r²SCAN gives Pt2In3 (space group P-3m1) (-2% uniaxial strain along [11-20]) a density of states within about 0.2 eV of the Fermi level of 0.222 states/eV per atom and a uniaxial stress, positive in tension of -1.907 GPa.